{"compound": "Mg2Zn4S5Te", "space_group": "P3", "system": "neutral Zn vacancy (next to 3 S and 1 Te), 36-atom cell", "method": "r2SCAN+D3(BJ)-ATM", "total magnetic moment per cell [μB]": 2, "largest local magnetic moment (spin contribution) [μB]": 0.406}
{"compound": "wolframite nickel tungstate", "system": "H_O defect (next to 1 Ni and 2 W), 6.25% H", "method": "TM", "remark": "not the ground state", "total magnetic moment per cell [μB]": 7, "largest local magnetic moment (spin contribution) [μB]": 1.552}
{"compound": "HgCdTe2", "space_group": "P3m1", "system": "Tl_Hg defect, 1 in 9", "method": "PBEsol", "remark": "doubtful", "total magnetic moment per cell [μB]": 0.500, "largest local magnetic moment (spin contribution) [μB]": 0.083}
{"compound": "chalcopyrite silver indium sulfide", "system": "Rh_Ag defect, 12.5% Rh", "method": "SCAN+rVV10", "total magnetic moment per cell [μB]": 2.074, "largest local magnetic moment (spin contribution) [μB]": 1.394}
{"compound": "Mn2GeI6", "space_group": "P-31m", "system": "neutral Mn_I defect, 27-atom cell", "method": "mTASK", "remark": "not the ground state", "total magnetic moment per cell [μB]": 32, "largest local magnetic moment (spin contribution) [μB]": 4.651}
{"compound": "BeSrAsH", "space_group": "P4/nmm", "system": "neutral As_Be defect, 32-atom cell", "method": "BEEF-vdW", "remark": "doubtful", "total magnetic moment per cell [μB]": 0.258, "largest local magnetic moment (spin contribution) [μB]": 0.042}
{"compound": "W2FeLiO8", "space_group": "C2/c", "system": "Ni_Fe defect, 1 in 4", "method": "r2SCAN", "remark": "not the ground state; doubtful: two programs disagree under PBEsol", "total magnetic moment per cell [μB]": 16}
{"compound": "cuprous aluminum tetrachloride (CuAlCl4)", "space_group": "I-4", "system": "Ge_Al defect, 1 in 5", "method": "PBEsol", "total magnetic moment per cell [μB]": 1, "largest local magnetic moment (spin contribution) [μB]": 0.147}
{"compound": "barium iron niobate (Ba2FeNbO6)", "space_group": "Fm-3m", "system": "Ta_Nb defect, 1 in 4", "method": "PBEsol", "remark": "not the ground state", "total magnetic moment per cell [μB]": 20, "largest local magnetic moment (spin contribution) [μB]": 3.975}
{"compound": "m-gallium telluride", "system": "Ni_Ga defect (site 1 of 3), 1 in 18", "method": "rVV10", "remark": "doubtful: the moment doesn't fit the electron count, so bands are partly filled on this k-mesh", "total magnetic moment per cell [μB]": 0.750, "largest local magnetic moment (spin contribution) [μB]": 0.487}
{"compound": "alpha-tin monosulfide", "space_group": "Pnma", "system": "Ir_Sn defect, 1 in 16", "method": "BLYP", "total magnetic moment per cell [μB]": 1, "largest local magnetic moment (spin contribution) [μB]": 0.499}
{"compound": "Sn2Si3C2Ge3", "space_group": "C2", "system": "Fe_Sn defect, 1 in 6", "method": "M05-2X", "total magnetic moment per cell [μB]": 2, "largest local magnetic moment (spin contribution) [μB]": 3.263}
{"compound": "Cs4RhO4", "space_group": "C2/m", "system": "P substituting for O, 1 in 16", "method": "HLE17", "total magnetic moment per cell [μB]": 9, "largest local magnetic moment (spin contribution) [μB]": 1.575}
{"compound": "CrMg2SrN4", "space_group": "Pmn2_1", "system": "O_N defect (site 1 of 3), 1 in 16", "method": "MGGAC", "total magnetic moment per cell [μB]": 0.976, "largest local magnetic moment (spin contribution) [μB]": 0.963}
{"compound": "arsenic dioxide (AsO2)", "system": "P_O defect (site 1 of 3) in a sheet, 1 in 16", "method": "LDA", "total magnetic moment per cell [μB]": 1, "largest local magnetic moment (spin contribution) [μB]": 0.309}
{"compound": "chalcopyrite silver gallium selenide", "space_group": "I-42d", "system": "Fe_Ga defect, 25% Fe", "method": "PBEsol+U", "total magnetic moment per cell [μB]": 5, "largest local magnetic moment (spin contribution) [μB]": 3.820}
{"compound": "LaSr2NaS4", "space_group": "P2/m", "system": "neutral V_Sr defect (site 2 of 2), 32-atom cell", "method": "PBEsol", "total magnetic moment per cell [μB]": 1.99, "largest local magnetic moment (spin contribution) [μB]": 0.331}
{"compound": "wolframite-type gallium tantalate", "space_group": "P2/c", "system": "Se_Ga defect, 1 in 4", "method": "BEEF-vdW", "total magnetic moment per cell [μB]": 0.999}
{"compound": "gallium(III) sulfide (Ga2S3)", "space_group": "Cm", "system": "Ge_Ga defect (site 4 of 4), 1 in 12", "method": "LDA", "remark": "doubtful", "total magnetic moment per cell [μB]": 0.333, "largest local magnetic moment (spin contribution) [μB]": 0.048}
{"compound": "InGa5AlAs7", "space_group": "R3m", "system": "neutral As vacancy (site 5 of 7), 42-atom cell", "method": "AM05", "remark": "doubtful", "total magnetic moment per cell [μB]": 0.001, "largest local magnetic moment (spin contribution) [μB]": 0.000}
{"compound": "c-boron nitride", "system": "Pb_B defect, 1 in 27", "method": "rSCAN", "total magnetic moment per cell [μB]": 1, "largest local magnetic moment (spin contribution) [μB]": 0.144}
{"compound": "vanadium pentoxide (V2O5)", "space_group": "C2/m", "system": "N_O defect (3-fold site), 1 in 20", "method": "r2SCAN+rVV10", "total magnetic moment per cell [μB]": 1, "largest local magnetic moment (spin contribution) [μB]": 0.686}
{"compound": "La2SrO4", "space_group": "Fd-3m", "system": "P_O defect, 1 in 16", "method": "PBEsol+SOC", "total magnetic moment per cell [μB]": 0.998, "largest local magnetic moment (spin contribution) [μB]": 0.307, "maximum on-site orbital magnetic moment (absolute value) [μB]": 0.007}
{"compound": "MgLa2GeO6", "space_group": "R-3", "system": "Na substituting for La, 1 in 8", "method": "OFR2", "total magnetic moment per cell [μB]": 1.96, "largest local magnetic moment (spin contribution) [μB]": 0.118}
{"compound": "ZnNi7", "space_group": "Fm-3m", "system": "Pt_Ni defect (next to 12 Ni), 1 in 28", "method": "r2SCAN", "remark": "doubtful", "total magnetic moment per cell [μB]": 16.29}
{"compound": "monoclinic sodium hexafluoroferrate", "system": "neutral V_Fe defect, 40-atom cell", "method": "r2SCAN+rVV10", "total magnetic moment per cell [μB]": 12, "largest local magnetic moment (spin contribution) [μB]": 3.305}
{"compound": "PbSr4O5", "space_group": "I4", "system": "neutral Cu_i defect, 30-atom cell", "method": "r2SCAN", "total magnetic moment per cell [μB]": 1, "largest local magnetic moment (spin contribution) [μB]": 0.114}
{"compound": "Sr4Ti3O10", "space_group": "I4/mmm", "system": "Zr substituting for Sr (9-fold site), 12.5% Zr", "method": "r2SCAN", "remark": "doubtful: the moment doesn't fit the electron count, so bands are partly filled on this k-mesh", "total magnetic moment per cell [μB]": 1.75, "largest local magnetic moment (spin contribution) [μB]": 0.349}
{"compound": "keatite (silica)", "space_group": "P4_32_12", "system": "Ir_Si defect (site 1 of 2), 1 in 12", "method": "PBEsol", "remark": "doubtful: the run may have ended in a false, metastable or unconverged electronic or spin state", "total magnetic moment per cell [μB]": 1, "largest local magnetic moment (spin contribution) [μB]": 0.460}
{"compound": "Al2InP3", "space_group": "P3m1", "system": "Zn_Al defect (site 4 of 4), 1 in 16", "method": "WC", "remark": "doubtful: the moment doesn't fit the electron count, so bands are partly filled on this k-mesh", "total magnetic moment per cell [μB]": 0.545, "largest local magnetic moment (spin contribution) [μB]": 0.035}
{"compound": "Cu2CaO2", "space_group": "I4_1/amd", "system": "Co_Cu defect, 25% Co", "method": "mBJ", "total magnetic moment per cell [μB]": 2, "largest local magnetic moment (spin contribution) [μB]": 1.958}
{"compound": "Mg3BN3", "space_group": "P63/mmc", "system": "Te substituting for B, 1 in 6", "method": "rMS-RPBEl", "total magnetic moment per cell [μB]": 1, "largest local magnetic moment (spin contribution) [μB]": 0.236}